| crystal | case | method | remark | result |
|---|---|---|---|---|
| bare TiN(100) surface | full inhibitor layer of phenylphosphonic acid (bound by PhPO3H2 → PC6H6O3* + ½ H2), 1.78 nm² cell, 4.5 molecules per nm² | optB88-vdW//r2SCAN+rVV10 | r2SCAN+rVV10 missed its lab check on layers' densities and losses; its electronic state is in doubt | average reaction energy per molecule -3.40 eV |
| bare Cu(111) | reaction Mo(C6H6)2 → Mo(C6H6)* + C6H6*, 0.88 nm² cell | RPBE//r2SCAN+rVV10 | r2SCAN+rVV10 missed its lab check on barriers; a lower path may exist; crowded by its periodic images | activation energy from the adsorbed state 3.07 eV |
| non-crystalline Si3N4 with areal densities of 4.3 F and 4.3 NH per square nanometre | reaction N-H* + Ru(EtCp)2 → N-Ru(EtCp)* + EtCpH (Ru(EtCp)2 = bis(ethylcyclopentadienyl)ruthenium), 1.16 nm² cell, gas at 10 Pa | transition-state theory on r2SCAN+rVV10 | this method missed its lab check on sticking probabilities; its edge-sharing tetrahedra may be unusually reactive; one patch of a glass that a learned potential made; the slab has a lower form | log10 of the backward rate constant (s⁻¹) at 250 °C 5.1 |
| Ru(0001) (clean surface) | reaction [C4H9S]* + TiBr4 → Br* + [C4H9S]TiBr3 at a full inhibitor layer of butanethiol (bound by BuSH → C4H9S* + ½ H2; 5.7 per nm²), 1.57 nm² cell, gas at 10 Pa | transition-state theory on optB88-vdW//r2SCAN+rVV10 | not checked against measurements; from a constrained structure, not a true saddle; the top may be a constrained point on the way into the layer; with estimated vibrations | Arrhenius parameter E_a for the rate constant from the adsorbed state at 400 °C 3.15 eV; common logarithm of the forward reaction rate coefficient (per second, from the adsorbed state) at 400 °C -10.8; log10 of the reactive sticking probability at 400 °C -22.3 |
| bare W(110) | reaction ZrCp(NMe2)3 → Zr(C5H5)(NMe2)2* + NMe2* (ZrCp(NMe2)3 = (cyclopentadienyl)tris(dimethylamido)zirconium) at a full inhibitor layer of butanethiol (bound by BuSH → C4H9S* + ½ H2; 6.1 per nm²), 1.48 nm² cell, gas at 10 Pa | transition-state theory on r2SCAN+rVV10 | not checked against measurements; a surface atom is drawn up, over an unknown barrier; from a constrained structure, not a true saddle; the final products' energy is unknown; with estimated vibrations | log10 of the net rate per site in s⁻¹ at 150 °C, ignoring competing reactions -117.4; log10 of the net rate per site in s⁻¹ at 250 °C, ignoring competing reactions -96.2; log10 of the net rate per site in s⁻¹ at 350 °C, ignoring competing reactions -81.8 |
| HfO2(-111) (monoclinic, hydroxylated, terminal OH 2.3/nm², bridging OH 2.3/nm²) | reaction O-H* + Hf(NMe2)4 → O-Hf(NMe2)3* + HNMe2 (Hf(NMe2)4 = tetrakis(dimethylamido)hafnium) at a full inhibitor layer of aniline (bound by aniline + OH* → C6H6N* + H2O; 4.6 per nm²), less one molecule per cell,, 1.31 nm² cell | r2SCAN+rVV10 | not checked against measurements; a higher saddle may lie on the way; from a constrained structure, not a true saddle | apparent activation energy relative to the separated reactants 2.71 eV; activation energy from the adsorbed state 3.46 eV; ΔE‡ shift of the TS level by the inhibitor (inhibited − uninhibited, best site on each) 5.56 eV |
| amorphous SiO2 with 4.1 OH per nm² | MoCl5 adsorbed on a full inhibitor layer of phenol (bound by phenol + OH* → C6H5O* + H2O; 4.1 per nm²), 1.45 nm² cell | transition-state theory on optB88-vdW//r2SCAN+rVV10 | not checked against measurements; one patch of a glass that a learned potential made; the slab has a lower form; with estimated vibrations | Arrhenius activation energy of molecular desorption at 400 °C 0.73 eV; log10 of the rate constant for non-dissociative desorption in s⁻¹ at 250 °C 9.5; log10 of the rate constant for non-dissociative desorption in s⁻¹ at 400 °C 11.1; log10 of the rate constant for non-dissociative desorption in s⁻¹ at 550 °C 12.0 |
| amorphous Al2O3 surface bearing 7.2 OH groups per nm² | reaction O-[C3H9Si]* + WOCl4 → O-WOCl3* + [C3H9Si]Cl at a full inhibitor layer of (dimethylamino)trimethylsilane (bound by SiMe3(NMe2) + H* → SiC3H9* + C2H7N; 2.7 per nm²), less one molecule per cell,, 1.11 nm² cell, gas at 10 Pa | transition-state theory on rev-vdW-DF2//r2SCAN+rVV10 | not checked against measurements; one patch of a glass that a learned potential made; the slab has a lower form; with estimated vibrations | log10 of the net rate per site in s⁻¹ at 250 °C, ignoring competing reactions -2.5; log10 of the net rate per site in s⁻¹ at 400 °C, ignoring competing reactions -2.1; log10 of the net rate per site in s⁻¹ at 550 °C, ignoring competing reactions -1.8 |